Simulation summary

r2SCAN meta-GGA predicts that a (100) slab of CuTi₂O₁₀P₂ [P2₁/c] (half a plane of Cu termination above O) has a surface energy of 0.8 J/m2.

r²SCAN+rVV10 predicts that a (001) slab of CdBaS₂ [Pnma] (S termination above Cd) has a surface energy of 0.7 J/m2.

r²SCAN+U gives the (010) surface of Cs2Cr(SO4)2·6H2O [P21/c] (ending in O over H) a surface energy of 0.3 J/m2.

r²SCAN+rVV10 predicts that a (100) slab of rubidium tetrathiotungstate [Pnma] (RbS₂ termination above S, half a plane of W and Rb) has a surface energy of 0.3 J/m2.

r2SCAN meta-GGA gives a (100) slab of orthorhombic perovskite potassium niobium oxide (half a plane of KO termination above NbO₂) a surface energy of 1.0 J/m2.

r2SCAN meta-GGA gives a (001) slab of Ru₂CeSi₂ [I4/mmm] (half a plane of Ce termination above Si) a surface energy of 1.5 J/m2.

r2SCAN meta-GGA predicts that the (100) surface of Pd5S2 [C2/c] (ending in half a plane of Pd over Pd and S) has a surface energy of 0.7 J/m2.

r2SCAN meta-GGA gives a (210) slab of Ti₂CaSrO₆ [Pmc2₁] (O termination above O and O) a surface energy of 1.3 J/m2.